DFT results

r2SCAN+rVV10 predicts that monoclinic ordered TiS1.25Se0.75 (space group #6) has a density of states within about 0.4 eV of the Fermi level of 0.232 states/eV per atom.

DFT (PBEsol) predicts that WV2 (space group I41/amd) has a density of states within about 0.4 eV of the Fermi level of 0.662 states/eV per atom.

WC predicts that tetragonal TaNb2Mo2Rh (space group #107) has a density of states within about 0.4 eV of the Fermi level of 0.714 states/eV per atom.

r2SCAN meta-GGA predicts that trigonal Ti5NbCN5 (space group #156) has a density of states within about 0.4 eV of the Fermi level of 0.384 states/eV per atom.

MVS predicts that monoclinic ordered ReS1.25Se0.75 (space group #8) (remark: doubtful: the cells may differ in a second way, such as a distortion that only some of them made, so their differences needn't come from the stated change) has a density of states within about 0.4 eV of the Fermi level of 0.252 states/eV per atom.

optB88-vdW gives orthorhombic iridium monosilicide (IrSi) (space group #62) (on the lattice of NiSi) a density of states within about 0.4 eV of the Fermi level of 0.455 states/eV per atom.

GFN1-xTB (tight binding) gives cubic Si4Ge3C (space group #215) a density of states within about 0.4 eV of the Fermi level of 0.286 states/eV per atom and an energy of mixing from SiC and SiGe in the F-43m structure of 138.4 meV/atom.

r2SCAN meta-GGA predicts that tetragonal Pt3RhCu2Al6 (space group #107) (-2% biaxial strain in the (001) plane) has a density of states within about 0.4 eV of the Fermi level of 0.336 states/eV per atom, an energy relative to the unstrained cell of 5.403 meV/atom and a mean in-plane stress, positive in tension of -2.449 GPa.